Simulation summary

Q: What does r²SCAN+rVV10 give for Ga2S2Te2Zn [C2, monoclinic]?
A: The calculated band gap is 1.29 eV.